Calculated properties

Sc2TiSiC (P4/mmm) by HSE06 → C33 329.2 GPa, C44 90.30 GPa, isotropic Poisson ratio (VRH) 0.202, isotropic aggregate VP 8.451 km s⁻¹, S-wave velocity of the polycrystalline material 5.163 km s⁻¹, Debye characteristic temperature from elastic data 674.9 K